Computed values

Formula & Symmetry & System & Theory & Remark & Electron-wind coefficient K, the wind's effective charge times the resistivity (negative if pushed along the electron flow) (current along the jump) [μΩ cm] \\
\hline
Al$_{3}$Zr$_{4}$ & P6/mmm & migration of a lattice Zr atom into a neighboring V_Zr site, diffusion step of 2.58 Å between crystallographically equivalent Zr sites, Wyckoff position 2e, displacement 0, 0, 0.48 in lattice coordinates & r2SCAN + a wind-force scattering model & this method missed its lab check; the scattering model may not suit this case; rough, as the atom's moment jumps along the path; rough, as its electronic state may switch along the path; not relaxed in its magnetic state; its sign is often wrong in transition metals & 251 \\
Ru & P63/mmc & jump of one solute Mg atom into a neighboring Ru vacancy, 2.7 Å jump with fractional vector 1, 1, 0 & r2SCAN + a wind-force scattering model & this method missed its lab check; its sign is often wrong in transition metals & 35 \\